{"compound": "Ti5Ga4", "space_group": "P63/mcm", "system": "double counting: fixed, bands: pbesol, kelvin: 600", "method": "PBEsol+DMFT at 600 K with a fixed double counting", "magnetic-ion share of the DMFT DOS at the gap edge where that share is smaller (0 if gapless or if a wide band sets the gap) [%]": 0.00}
{"compound": "ZnNi4O5", "space_group": "C2/m", "method": "DFT-r2SCAN", "density [g/cm³]": 6.89, "energy relative to the most stable decomposition products [meV per atom]": 29, "cohesive energy (E_coh) [eV per atom]": 4.66}
{"compound": "Ca2RhIrO6", "space_group": "C2/m", "method": "DFT-r2SCAN", "cell volume per atom [Å^3/atom]": 11.2}
{"compound": "B2 IrAl", "space_group": "Pm-3m", "method": "DFT-r2SCAN", "magnetic moment per atom [μB/atom]": 0.00}